{"compound": "InAl3Ga2N6", "space_group": "Cm", "system": "Pb substituting for In, 1 in 4", "method": "HSE03", "net spin moment of the cell [μB]": 1, "largest spin moment on one atom [μB]": 0.194}
{"compound": "2H-AlN", "system": "neutral N vacancy (V_N), under +1% of biaxial strain in the (0001) plane, 36-atom cell", "method": "AM05", "net spin moment of the cell [μB]": 0.913, "largest spin moment on one atom [μB]": 0.039}
{"compound": "Sr2FeO3Cl", "space_group": "P4/nmm", "system": "N substituting for O (next to 2 Fe), 8.33% N", "method": "PBEsol", "net spin moment of the cell [μB]": 16.73, "largest spin moment on one atom [μB]": 3.417}
{"compound": "CaCN2", "space_group": "R-3m, #166", "system": "Ga-for-C substitution (Ga_C), 1 in 8", "method": "r2SCAN", "net spin moment of the cell [μB]": 0.937, "largest spin moment on one atom [μB]": 0.215}
{"compound": "tetragonal scheelite VBiO4", "system": "Cl-for-O substitution (Cl_O), 3.12% Cl", "method": "PBEsol", "net spin moment of the cell [μB]": 1}
{"compound": "Mg4S2SeTe", "space_group": "Imma, #74", "system": "As-for-S substitution (As_S) (site 1 of 2), 1 in 8", "method": "PBEsol+D3(BJ)", "remark": "doubtful", "net spin moment of the cell [μB]": 0.199, "largest spin moment on one atom [μB]": 0.102}
{"compound": "W2Mo2S3Se5", "space_group": "P3m1", "system": "V substituting for Mo (site 1 of 2), 1 in 6", "method": "LDA", "remark": "doubtful", "net spin moment of the cell [μB]": 0.172, "largest spin moment on one atom [μB]": 0.061}
{"compound": "LaAuO2", "space_group": "P6_3/mmc, #194", "system": "Hg-for-La substitution (Hg_La), 1 in 8", "method": "RPBE", "remark": "doubtful: a missing or small moment may come from starting with too little spin, or none", "net spin moment of the cell [μB]": 0.000, "largest spin moment on one atom [μB]": 0.000}
{"compound": "ZnGaInO4", "space_group": "R3m, #160", "system": "N-for-O substitution (N_O) (next to 3 In and 1 Zn), 1 in 16", "method": "r2SCAN+D3(BJ)-ATM", "net spin moment of the cell [μB]": 1, "largest spin moment on one atom [μB]": 0.485}
{"compound": "Mg4GeSiO8", "space_group": "P3m1, #156", "system": "neutral Mg vacancy (V_Mg) (site 1 of 2), 28-atom cell", "method": "WC", "net spin moment of the cell [μB]": 2, "largest spin moment on one atom [μB]": 0.356}
{"compound": "γ-HMnO2", "space_group": "P21/c", "system": "neutral H vacancy, 32-atom cell", "method": "r2SCAN+rVV10", "net spin moment of the cell [μB]": 1, "largest spin moment on one atom [μB]": 3.234}
{"compound": "PbAg2O2", "space_group": "C2/c, #15", "system": "N-for-O substitution (N_O), 25% N", "method": "PBE", "remark": "doubtful: the moment doesn't fit the electron count, so bands are partly filled on this k-mesh", "net spin moment of the cell [μB]": 0.703, "largest spin moment on one atom [μB]": 0.237}
{"compound": "epsilon-FeSi", "space_group": "P213", "system": "As substituting for Si, 1 in 16", "method": "PBE", "net spin moment of the cell [μB]": 1, "largest spin moment on one atom [μB]": 0.123}
{"compound": "CrMo3N4", "space_group": "P-6m2, #187", "system": "Mn-for-Cr substitution (Mn_Cr), 1 in 4", "method": "PBE", "remark": "doubtful", "net spin moment of the cell [μB]": 3.243}
{"compound": "In5PAs4", "space_group": "R3m, #160", "system": "Ge-for-As substitution (Ge_As) (site 1 of 4), 6.25% Ge", "method": "r2SCAN", "remark": "doubtful: the moment doesn't fit the electron count, so bands are partly filled on this k-mesh", "net spin moment of the cell [μB]": 0.554, "largest spin moment on one atom [μB]": 0.097}
{"compound": "In2SeS", "space_group": "P-6m2", "system": "neutral S-on-In antisite (next to 1 In and 3 S), under +0.8% of biaxial strain in the (0001) plane, 32-atom cell", "method": "PBE+D3(BJ)", "remark": "doubtful", "net spin moment of the cell [μB]": 0.219, "largest spin moment on one atom [μB]": 0.045}
{"compound": "Zn3MgO4", "space_group": "P3m1, #156", "system": "In-for-Zn substitution (In_Zn) (site 1 of 3), 16.7% In", "method": "r2SCAN", "remark": "doubtful", "net spin moment of the cell [μB]": 0.120, "largest spin moment on one atom [μB]": 0.025}
{"compound": "AlSc3N4", "space_group": "R-3m, #166", "system": "neutral Sc vacancy (V_Sc) (site 1 of 2), 32-atom cell", "method": "r2SCAN", "remark": "doubtful: the moment doesn't fit the electron count, so bands are partly filled on this k-mesh", "net spin moment of the cell [μB]": 2.022, "largest spin moment on one atom [μB]": 0.212}
{"compound": "HfGeO4", "space_group": "I4_1/a, #88", "system": "Al-for-Ge substitution (Al_Ge), 1 in 4", "method": "PBE", "net spin moment of the cell [μB]": 1, "largest spin moment on one atom [μB]": 0.104}
{"compound": "Al4GaAs5", "space_group": "Cm, #8", "system": "neutral As vacancy (V_As) (site 2 of 5), 30-atom cell", "method": "PBE", "remark": "doubtful: the moment doesn't fit the electron count, so bands are partly filled on this k-mesh", "net spin moment of the cell [μB]": 0.777, "largest spin moment on one atom [μB]": 0.044}
{"compound": "CuKO", "space_group": "I4/mmm, #139", "system": "neutral Cu self-interstitial (Cu_i), 36-atom cell", "method": "PBEsol", "net spin moment of the cell [μB]": 1, "largest spin moment on one atom [μB]": 0.113}
{"compound": "TiMg7", "space_group": "P-6m2, #187", "system": "Li-for-Mg substitution (Li_Mg) (site 1 of 3), 1 in 21", "method": "BLYP", "remark": "doubtful", "net spin moment of the cell [μB]": 4.802}
{"compound": "TiSiO4", "space_group": "I-4", "system": "neutral Ti vacancy, 24-atom cell", "method": "PBE", "net spin moment of the cell [μB]": 4, "largest spin moment on one atom [μB]": 0.637}
{"compound": "Rb2GeSe3", "space_group": "C2/m, #12", "system": "I-for-Se substitution (I_Se) (site 1 of 3), 16.7% I", "method": "r2SCAN", "remark": "doubtful", "net spin moment of the cell [μB]": 1}